DFT results

1. 8-formula-unit SrTiO3 perovskite supercell with 4 Zr substituted for Ti, single quasi-random supercell, zero stress: PBEsol (remark: not checked against measurements) ΔE vs. 0.5 SrTiO3 (perovskite) + 0.5 SrZrO3 (perovskite) 86.5 meV per formula unit